- bare Ru(0001) slab, reaction Hf(NMe2)4 → C8H23HfN4* + H* (by C-H scission; Hf(NMe2)4 = tetrakis(dimethylamido)hafnium) at a full inhibitor layer of benzenethiol (bound by PhSH → C6H5* + S* + ½ H2; 1.9 per nm²), less one molecule per cell,, surface cell area 1.57 nm²: rev-vdW-DF2//r2SCAN+rVV10 (remark: not checked against measurements) E_TS relative to the separated reactants -0.84 eV, E_a from the adsorbed state 0.48 eV, ΔE_TS, inhibited minus uninhibited surface, each at its best site 1.99 eV, ΔE_rxn (separated reactants → adsorbed products) -1.73 eV
- bare TiN(100), reaction [C6H6N]* + WCl5 → Cl* + [C6H6N]WCl4 at a full inhibitor layer of aniline (bound by aniline → C6H6N* + ½ H2; 4.5 per nm²), 1.78 nm² cell: rev-vdW-DF2//r2SCAN+rVV10 (remark: not checked against measurements; an inhibitor lifts off the surface, over an unknown barrier; from a constrained structure, not a true saddle) E_TS relative to the separated reactants -1.18 eV
- amorphous SiO₂ with 4.1×10¹⁴ OH/cm², reaction O-H* + MoF6 → O-MoF5* + HF at a full inhibitor layer of bis(dimethylamino)dimethylsilane (bound by SiMe2(NMe2)2 + H* → SiC4H12N* + C2H7N; 2.1 per nm²), less one molecule per cell,, surface cell area 1.45 nm²: optB88-vdW//r2SCAN+rVV10 (remark: not checked against measurements; one patch of a glass that a learned potential made; the reference layer relaxed to a lower form; the slab has a lower form) E_TS relative to the separated reactants 0.47 eV, ΔE_rxn (separated reactants → adsorbed products) -0.37 eV, reaction energy including product desorption, relative to the separated reactants -0.04 eV
- bare W(110) slab, reaction AlCl3 → AlCl2* + Cl* at a full inhibitor layer of (dimethylamino)trimethylsilane (bound by SiMe3(NMe2) → SiC5H14N* + ½ H2; 2.0 per nm²), surface cell area 1.48 nm²: optB88-vdW//r2SCAN+rVV10 (remark: not checked against measurements; the inhibitors move aside, over an unknown barrier; the top may be a constrained point on the way into the layer) E_TS relative to the separated reactants -0.94 eV
- bare Cu(111) slab, reaction Hf(MeCp)2Me(OMe) → Hf(MeCp)2(OMe)* + Me* (Hf(MeCp)2Me(OMe) = methoxo(methyl)bis(methylcyclopentadienyl)hafnium) at a full inhibitor layer of acetic acid (bound by AcOH → C2H3O2* + ½ H2; 6.7 per nm²), less one molecule per cell,, surface cell area 1.48 nm²: optB88-vdW//r2SCAN+rVV10 (remark: not checked against measurements; an unconfirmed saddle; the inhibitors move aside, over an unknown barrier) E_TS relative to the separated reactants 0.67 eV, E_a from the adsorbed state 1.57 eV, ΔE_TS, inhibited minus uninhibited surface, each at its best site 1.08 eV
- β-phase Si₃N₄(0001) covered by 6.0 OH and 6.0 NH per nm², reaction O-[C3H9Si]* + Hf(NMe2)4 → O-Hf(NMe2)3* + [C3H9Si]NMe2 (Hf(NMe2)4 = tetrakis(dimethylamido)hafnium) at a full inhibitor layer of (dimethylamino)trimethylsilane (bound by SiMe3(NMe2) + H* → SiC3H9* + C2H7N; 2.0 per nm²), less one molecule per cell,, surface cell area 1.50 nm²: optB88-vdW//r2SCAN+rVV10 (remark: not checked against measurements; an unconfirmed saddle; the slab has a lower form) E_TS relative to the separated reactants 1.03 eV, E_a from the adsorbed state 2.61 eV
- disordered RuO₂ adlayer on Ru(0001) with surface OH coverage of 3.8 per nm² (model of native RuOx on Ru), reaction O-H* + Hf(NMe2)4 → O-Hf(NMe2)3* + HNMe2 (Hf(NMe2)4 = tetrakis(dimethylamido)hafnium) at a full inhibitor layer of aniline (bound by aniline + OH* → C6H6N* + H2O; 3.8 per nm²), less one molecule per cell,, surface cell area 1.57 nm²: rev-vdW-DF2//r2SCAN+rVV10 (remark: not checked against measurements; its electronic state is in doubt; one patch of a glass that a learned potential made; the top may be a constrained point on the way into the layer) E_TS relative to the separated reactants -0.18 eV, ΔE_TS, inhibited minus uninhibited surface, each at its best site 2.61 eV
- amorphous HfO₂ with 6.7×10¹⁴ OH/cm², reaction O-[C3H9Si]* + Hf(OtBu)4 → O-Hf(OtBu)3* + [C3H9Si]OtBu (Hf(OtBu)4 = tetrakis(tert-butoxo)hafnium) at a full inhibitor layer of (dimethylamino)trimethylsilane (bound by SiMe3(NMe2) + H* → SiC3H9* + C2H7N; 2.5 per nm²), surface cell area 1.19 nm²: rev-vdW-DF2//r2SCAN+rVV10 (remark: not checked against measurements; one patch of a glass that a learned potential made) E_TS relative to the separated reactants 1.38 eV, ΔE_rxn (separated reactants → adsorbed products) -0.11 eV, reaction energy including product desorption, relative to the separated reactants -0.28 eV
- amorphous Al₂O₃ with 7.2×10¹⁴ OH/cm², reaction Mo(CO)6 → Mo(CO)5* + CO at a full inhibitor layer of methanesulfonic acid (bound by MeSO3H + OH* → CH3SO3* + H2O; 3.6 per nm²), surface cell area 1.11 nm²: r2SCAN+rVV10 (remark: not checked against measurements; an unconfirmed saddle; one patch of a glass that a learned potential made; the slab has a lower form) E_TS relative to the separated reactants 2.35 eV, E_a from the adsorbed state 2.87 eV
- bare Mo(110) slab, reaction Mo(C6H6)2 → C12H11Mo* + H* (by C-H scission), surface cell area 1.12 nm²: RPBE//r2SCAN+rVV10 (remark: r2SCAN+rVV10 missed its lab check on barriers; a structure isn't fully relaxed; crowded by its periodic images) E_TS relative to the separated reactants -0.32 eV